{"compound": "hydroxylated rutile SnO2(110), with 4.7 terminal OH and 4.7 bridging OH per nm²", "system": "reaction OH* + NH3 → NH2* + H2O (surface group's replacement), 1.29 nm² cell", "method": "r2SCAN+rVV10", "remark": "sensitive to the slab's thickness", "R(H-O) in the transition-state geometry, new bond [angstrom]": 1.04, "R(Sn-N) in the transition-state geometry, new bond [angstrom]": 2.63, "d(N–H) at the TS (bond cleaved) [angstrom]": 1.51, "d(Sn–O) at the TS (bond cleaved) [angstrom]": 2.48, "lower bound on ν‡ (imaginary mode, absolute value) [cm-1]": 323}
{"compound": "NH2/NH-terminated β-Si3N4(0001) (6.0 and 6.0 nm⁻², respectively)", "system": "reaction N-H* + Ti(OEt)4 → N-Ti(OEt)3* + EtOH (first ligand exchange), 1.50 nm² cell", "method": "r2SCAN+rVV10", "saddle-point distance R(H···O) of the bond formed in the reaction [angstrom]": 1.19, "saddle-point distance R(Ti···N) of the bond formed in the reaction [angstrom]": 2.06, "TS bond length of the scissile N-H bond [angstrom]": 1.31, "TS bond length of the scissile Ti-O bond [angstrom]": 2.21, "imaginary wavenumber of the transition state (lower limit) [cm-1]": 902}
{"compound": "a-SiO2 at a surface coverage of 4.1 OH/nm²", "system": "reaction O-H* + O-SiHMe(OEt)* → (O)2SiHMe* + EtOH (later ligand exchange; following O-H* + SiHMe(OEt)2 → O-SiHMe(OEt)* + EtOH; the grafted Si is bonded to one O of the surface), 1.45 nm² cell", "method": "r2SCAN+rVV10", "remark": "one patch of a glass that a learned potential made; the reference surface relaxed to a lower form", "H-O distance at the transition state (a bond that the reaction forms, shorter of two) [Å]": 1.36, "H-O distance at the transition state (a bond that the reaction forms, longer of two) [Å]": 1.48, "saddle-point distance R(Si···O) of the bond formed in the reaction [angstrom]": 1.91, "transition-state O-H bond length, shorter of the two bonds broken [angstrom]": 1.04, "transition-state O-H bond length, longer of the two bonds broken [angstrom]": 1.09, "TS bond length of the scissile Si-O bond [angstrom]": 1.81}